Calculated properties

crystal	symmetry	functional	result	experimental value
double perovskite Ba2MnWO6	Fm-3m, No. 225	r²SCANh	theoretical direct gap Eg^dir 2.76 eV; mass density 7.37 g/cm^3	-
thortveitite-type Cr2P2O7	-	r²SCAN+U	theoretical direct gap Eg^dir 2.37 eV	-
hexagonal lutetium copper oxide LuCuO2	P63/mmc, No. 194	DFT-HSE06	theoretical direct gap Eg^dir 4.13 eV	-
PdSe2Cl6	C2/c	DFT-HSE06	theoretical direct gap Eg^dir 2.79 eV	-
orthorhombic indium aluminum phosphide InAlP2	Pna21, No. 33	r²SCANh	theoretical direct gap Eg^dir 2.62 eV; mass density 3.71 g/cm^3; energy above the convex hull of competing phases 4 meV/atom	Al0.5In0.5P (alloy, F-43m): smallest direct gap = 2.61 eV (film, 6e+17 carriers per cm³, p-type cladding layer in laser structure, photoreflectance)
half-Heusler TiPdSn	F-43m, No. 216	DFT-HSE06	theoretical direct gap Eg^dir 1.67 eV	-
rock-salt TlCl	-	HSEsol	theoretical direct gap Eg^dir 2.90 eV; theoretical energy gap including spin-orbit interaction 2.69 eV; mass density 6.16 g/cm^3; energy above the convex hull of competing phases -164 meV/atom	density = 6.37 g/cm³ (NaCl structure); TlCl (CsCl structure, Pm-3m): band gap = 3.25 eV (4.2 K, indirect, X6+ to R6-); TlCl (Pm-3m): smallest direct gap = 3.42 eV
monoclinic sodium manganese chromium oxide NaMnCrO4	P21/m, No. 11	r²SCAN+rVV10	theoretical direct gap Eg^dir 1.35 eV	-